Calculated properties

1. 4H-SiC (space group No. 186), silicon-site indium, 4H polytype, charge 0, spin 1/2, on the hexagonal site of Si, about C1 symmetry, nucleus: Si with 4 C at 1.85 to 1.89 Å, 1.85 Å from the atom with the most spin: hybrid DFT (HSE06) net spin on the atom (in its Voronoi cell) 0.001 electrons, net s spin on the atom (in its PAW sphere) -0.002 electrons, net p spin on the atom (in its PAW sphere) -0.005 electrons, net d spin on the atom (in its PAW sphere) 0.007 electrons
2. β-Si3N4 (space group No. 176), silicon-site aluminum next to a nitrogen-site vacancy, charge +1, spin 1/2, on the N site with 3 Si at a mean 1.73 Å, about Cs symmetry, nucleus: Si with 4 N at 1.72 to 1.76 Å, 2.97 Å from the atom with the most spin, mean of 2 alike: r2SCAN on HSE06 geometries (remark: this charge is never the stable one) net spin on the atom (in its Voronoi cell) 0.003 electrons
3. Si, substitutional germanium impurity next to a hydrogen interstitial defect, charge 0, spin 1/2, about C3v symmetry, nucleus: Ge with 1 H at 1.71 Å and 3 Si at 2.36 Å, part of the defect and with the most spin: PBEsol on HSE06 geometries (remark: this charge is never the stable one; probably depends on the cell's size) net spin on the atom (in its Voronoi cell) 0.115 electrons
4. zinc-blende Si0.5Ge0.5, silicon-site vacancy next to a hydrogen interstitial defect, an ordered alloy, charge -2, spin 1/2, about Cs symmetry, nucleus: Si with 4 Ge at 2.40 Å, 6.19 Å from the atom with the most spin, mean of 2 alike: r2SCAN on HSE06 geometries net spin on the atom (in its Voronoi cell) 0.009 electrons
5. monoclinic HfO2 (space group No. 14), hafnium-site phosphorus, charge 0, spin 1/2, about C1 symmetry, nucleus: P with 3 O at 1.57 to 1.59 Å, part of the defect and with the most spin: hybrid DFT (HSE06) (remark: this charge is never the stable one) net spin on the atom (in its Voronoi cell) 0.565 electrons, net s spin on the atom (in its PAW sphere) 0.158 electrons, net p spin on the atom (in its PAW sphere) 0.256 electrons, net d spin on the atom (in its PAW sphere) 0.019 electrons
6. InP, indium-site vacancy, charge -2, spin 1/2, about C3v symmetry, nucleus: P with 3 In at 2.51 to 2.53 Å, 4.0 Å from the atom with the most spin, mean of 3 alike: r2SCAN on HSE06 geometries net spin on the atom (in its Voronoi cell) 0.021 electrons
7. monoclinic ZrO2 (space group P21/c), Fe on Zr's site, charge +2, spin 3, about C1 symmetry, nucleus: Fe with 6 O at 1.80 to 2.21 Å, part of the defect and with the most spin: DD-PBE0 on HSE06 geometries net spin on the atom (in its Voronoi cell) 3.538 electrons
8. alpha-quartz SiO2 (space group No. 154), lithium interstitial defect, charge 0, spin 1/2, about C1 symmetry, nucleus: Si with 4 O at 1.65 to 1.76 Å, with the most spin: r2SCAN on HSE06 geometries (remark: this charge is never the stable one; its structure isn't quite that of the measured centre) net spin on the atom (in its Voronoi cell) 0.510 electrons
9. ordered Hf0.5Zr0.5O2 (space group No. 7), oxygen-site vacancy, polar orthorhombic phase, Hf and Zr in alternate (001) planes, charge -1, spin 1/2, on the O site with 2 Hf and 2 Zr at a mean 2.19 Å, about C1 symmetry, nucleus: Hf with 7 O at 2.04 to 2.23 Å, 3.93 Å from the atom with the most spin: PBEsol on HSE06 geometries net spin on the atom (in its Voronoi cell) 0.004 electrons
10. anatase TiO2, titanium-site iron, charge -2, spin 2, about D2d symmetry, nucleus: Fe with 6 O at 2.04 to 2.11 Å, part of the defect and with the most spin: PBEsol on HSE06 geometries net spin on the atom (in its Voronoi cell) 3.772 electrons